Task: estimate the WC result for OsFe5Pt2 in Cmmm (remark: doubtful: it includes the strain energy of another functional's geometry).
Answer: formation energy per atom 0.01 eV per atom